Computed values

With revTPSS, we obtain for Co1 Fe1 Nd2 O6 (No. 123) (P = 5 GPa) (remark: doubtful: the cells may be in different spin or electronic states, so their differences needn't come from the stated change) a DOS within ~0.2 eV of EF of 0.533 states/eV per atom, a degree of spin polarisation around EF of 0.23 % and a largest on-site spin moment of 2.844 μ_B. Calculations on Pb1 Pd2 Sc2 (No. 127) (biaxially strained by +3% in the (110) plane) with LDA yield a DOS within ~0.2 eV of EF of 0.604 states/eV per atom. Calculations on Sc3HfN4 (Cmmm) (-3% uniaxial strain along [001]) with HSE06 yield a DOS within ~0.2 eV of EF of 0.111 states/eV per atom. With vdW-DF, we obtain for Co2HfSi2 (I4/mmm) (+2% uniaxial strain along [110]) a DOS within ~0.2 eV of EF of 0.566 states/eV per atom.